DFT results

Formula; System; Functional; Remark; Result
α-cristobalite SiO2(101) with 4.9 single silanols per nm²; reaction O-H* + GeMe4 → O-GeMe3* + CH4 (first ligand exchange), 1.63 nm² cell; rev-vdW-DF2//r²SCAN+rVV10; r2SCAN+rVV10 missed its lab check on barriers; "reaction barrier with respect to the adsorbed initial state 1.48 eV; E(TS) − E(separated reactants) 1.09 eV; activation barrier for the reverse reaction, starting from the adsorbed products 2.32 eV; overall E_a (max. rise from any state to a later state, incl. desorption) 1.48 eV"
Si(100)-(2×1), with one Cl on each dimer atom; "etch step (*Ge)2(*SiCl)SiCl + Cl(g) → (*Ge)2SiCl2 + *SiCl• (Cl• breaking the Si-Si dimer bond; Ge in place of two of the site's Si neighbours), 1.18 nm² cell"; HSE06-D3(BJ)//r²SCAN+rVV10; "this method missed its lab check on barriers; a structure isn't fully relaxed; its electronic state is in doubt; other bonds change too; semilocal DFT tends to lower or remove radicals' barriers; the etchant has already bound at the start; the path was followed in a higher electronic state; the saddle may be that of another motion"; "activation barrier from an intermediate 0.62 eV; overall barrier (largest rise from any state to a later one) 0.62 eV"
amorphous Si3N4 with F and NH surface densities of 4.3 and 4.3 nm⁻², respectively; reaction N-H* + MoF6 → N-MoF5* + HF, in-plane cell area 1.16 nm²; r²SCAN+rVV10; "this method missed its lab check on barriers; its edge-sharing tetrahedra may be unusually reactive; one patch of a glass that a learned potential made; the slab has a lower form"; "reaction barrier from the adsorbed state 1.04 eV; transition-state energy referenced to the reactants at infinite separation 0.41 eV"
(001)-oriented silicon with a chemisorbed hydrogen adlayer (2×1 reconstruction); "reaction GeH3SiH3(g) + H* → GeH3* + SiH4(g) (exchange with a surface group; the molecule's Ge atom gives one of its own H atoms to the leaving group, and takes the surface's) at a surface Ge atom next to Ge, A_cell = 2.36 nm²"; HSE06-D3(BJ)//r²SCAN+rVV10; not checked against measurements; "reaction barrier with respect to the adsorbed initial state 1.70 eV; E(TS) − E(separated reactants) 1.17 eV; activation barrier for the reverse reaction, starting from the adsorbed products 1.89 eV; overall E_a (max. rise from any state to a later state, incl. desorption) 1.70 eV"